Simulation summary

Calculations on the band of the Si-O stretch of OH bonded to Si (one mode per cell) at the reacting site after the step O-H* + Ru(EtCp)(dmpd) → O-Ru(EtCp)* + Hdmpd (dmpd = 2,4-dimethylpentadienyl) on α-cristobalite SiO2(101) slab bearing 4.9 single silanols (≡Si-OH) per square nanometer of surface (in-plane cell area of 1.6 nm²) with r²SCAN+rVV10 (remark: such values missed their lab check in r2SCAN+rVV10; the product may have lower forms) yield an ω_harm of 927 cm-1 and a harmonic freq. (deuterated, H → D) of 927 cm-1.